Computed values

According to PBEsol+D3, Sn2GeSiO8 (space group I-4) (+1.5% equibiaxial strain in (100)) has a CBM effective mass of 0.19 m₀. At the BLYP level, ZnMg2O3 (space group P-3m1) (-1% equibiaxial strain in (0001)) shows a CBM effective mass of 0.34 m₀. According to PBE+D3, Ag2Li2SeTe (space group P4mm) has a CBM effective mass of 0.08 m₀. According to DFT-PBE, CdLa4CaSe8 (space group I-4) has a CBM effective mass of 0.31 m₀. At the RPBE level, cubic perovskite yttrium orthoaluminate shows a CBM effective mass of 0.48 m₀. At the DFT-PBEsol level, Ta2LiNaO6 (space group Fm-3m) (remark: doubtful) shows a CBM effective mass of 0.39 m₀. At the DFT-PBEsol level, ScAlO3 (space group R-3c) (at 5 GPa) shows a CBM effective mass of 2.06 m₀. At the DFT-r2SCAN level, zinc-blende GaN (space group F-43m) (+2% biaxial strain in the (110) plane) shows a CBM effective mass of 0.16 m₀. Experiment gives unstrained GaN (zincblende, F-43m) an electron mass of 0.15 m_e. At the DFT-PBEsol level, delafossite YCuO2 (space group R-3m) (applied [0001]–[1-100] shear of +2.25%) (remark: doubtful) shows a CBM effective mass of 0.65 m₀. At the DFT-PBE level, lithium disilicate (Li2Si2O5) (space group I4_1/a) shows a CBM effective mass of 0.67 m₀. At the DFT-PBEsol level, Hf8O13 (space group R-3) (+0.8% equibiaxial strain in (10-10)) (remark: doubtful) shows a CBM effective mass of 0.69 m₀. According to AM05, ScNbO4 (space group Cmmm) (+1.2% shear strain between [100] and [001]) has a CBM effective mass of 0.82 m₀. According to r²SCAN+D3(BJ), InGaSe2 (space group P3m1) (+0.75% biaxial strain in the (0001) plane) has a CBM effective mass of 0.12 m₀. According to DFT-PBEsol, IrTaO4 (space group P2_1/c) (under 5 GPa) (remark: doubtful: the gap is so narrow that the bands may be inverted) has a CBM effective mass of 0.99 m₀. At the DFT-PBEsol level, hafnium titanate (HfTiO4) (space group Pmc2_1) (-1.5% equibiaxial strain in (100)) shows a CBM effective mass of 1.51 m₀. At the DFT-r2SCAN level, tungsten(VI) oxide (WO3) (space group Cmcm) shows a CBM effective mass of 0.38 m₀. Experimentally, WO3 (P21/c) has an electron mass of 0.9 m_e (298 K, approximate value).